Calculated properties

[r2SCAN+rVV10] C4N5Se3 [P-1], +2% biaxial strain in the (001) plane (remark: doubtful: the average over energy may be far from the value at the Fermi level itself, and can even change the other way): electronic DOS in a window of about ±0.4 eV centered on the Fermi energy = 0.189 states/eV per atom
[PBEsol] Ag2CuS2 [P21/c]: electronic DOS in a window of about ±0.2 eV centered on the Fermi energy = 0.389 states/eV per atom, Hill shear modulus = 12.51 GPa, Hill-averaged Young's modulus = 35.50 GPa, ν_H = 0.419, longitudinal wave velocity of the polycrystalline aggregate = 3.691 km s⁻¹, polycrystalline transverse sound velocity = 1.377 km s⁻¹
[HSEsol] TaW3Te8 [P-6m2] (remark: doubtful): electronic DOS in a window of about ±0.4 eV centered on the Fermi energy = 0.183 states/eV per atom
[r2SCAN] CrCo2PdN [P4/mmm], +2.4% [001] uniaxial strain, lateral dimensions fixed: optical reflectance for 589 nm light = 52.33 %, refractive index at a wavelength of 589 nm = 2.885, imaginary part of the refractive index at 589 nm = 3.019, refractive index at a wavelength of 193 nm = 1.500, imaginary part of the refractive index at 193 nm = 1.819